Calculated properties

r²SCAN+rVV10 gives a Hf atom (in a molecule with no bond to the surface; bonded to O and 11 C) of intact adsorbed Hf(MeCp)2Me(OMe) on amorphous SiO2 with 4.1 Si-CH3 per nm² (coverage 0.69 per nm²) (remark: one small patch, and a learned potential made the glass) a Hf–O bond length of 1.95 Å, a shortest Hf–C bond of 2.25 Å, a longest Hf–C bond length of 2.56 Å and a z − z(top heavy atom of the adsorbate-free surface) of 2.6 Å.